Computed values

LAK on r²SCAN geometries gives substitutionally In-doped w-CdSe (P6_3mc), In on 6.25% of the Cd sites, 1.1×10²¹ cm⁻³ (ordered neutral dopants, r2SCAN+rVV10 lattice parameters of the pristine host, spin-orbit coupling neglected) (remark: not checked against measurements) a spectral weight of the band crossing E_F after unfolding of 61 %, an In character of the band at the Fermi surface of 27 % and a site-projected band weight at the Fermi surface (replaced atom, before doping) of 2.9 %.

r²SCAN on r²SCAN+rVV10 geometries predicts that N-doped 2H-MoS₂ (P63/mmc) with 1.56% of S sites substituted (5.8×10²⁰ cm⁻³) (layered bulk, periodic dopants (q = 0), undoped r2SCAN+rVV10 cell, w/o SOC) (remark: not checked against measurements) has a spectral weight of the band crossing E_F after unfolding of 50 %, a N character of the band at the Fermi surface of 10 % and a site-projected band weight at the Fermi surface (replaced atom, before doping) of 0.5 %.